According to rev-vdW-DF2, the band of the C-C stretch of CH3 bonded to C (mixed with the N-C stretch of CH3 bonded to N; the higher in wavenumber of 2 such; 2 modes per cell) at the reacting site after the step N-H* + Hf(NEtMe)4 → N-Hf(NEtMe)3* + HNEtMe on α-cristobalite SiO2(101) surface with 4.9 NH2/nm² (A_cell = 1.6 nm²) (remark: not checked against measurements; one of several forms of this termination; the product may have lower forms) has a surface-normal component of the infrared intensity per cell of 25 km/mol.